Simulation summary

compound & symmetry & system & method & remark & impurity–vacancy binding energy (positive if attractive) [eV] \\
\hline
ZrC & Fm-3m, #225 & Na diffusing by the vacancy mechanism, substitutional on the Zr site, paired with V_Zr & r2SCAN meta-GGA & not checked against measurements & 2.85 \\